Computed values

Compound & Symmetry & System & Method & Result \\
\hline
alpha-SnO & P4/nmm & (In_Sn + F_O) complex, charge 0 & r2SCAN meta-GGA & average partial charge from Bader analysis of 4 tin atoms 3.8 Å away from the defect center 1.31 e; average partial charge from Bader analysis of 2 tin atoms 4.6 Å away from the defect center 1.30 e; net Bader charge of one tin atom located 4.7 Å from the centre of the defect 1.32 e; net Bader charge of one oxygen atom located 4.8 Å from the centre of the defect -1.32 e \\
TiTaN2 & I41/amd & diffusion of interstitial Sn, an ordered alloy & r2SCAN meta-GGA & Q_Bader(Sn), lowest-energy state -0.78 e; local magnetic moment on Sn in the most stable configuration 0 μB; ΔV_rel (ground state) 33.5 Å^3; d_min(Sn-Ti) in the lowest-energy configuration 2.43 Å; d_min(Sn-Ta) in the lowest-energy configuration 2.52 Å; d_min(Sn-N) in the lowest-energy configuration 2.57 Å \\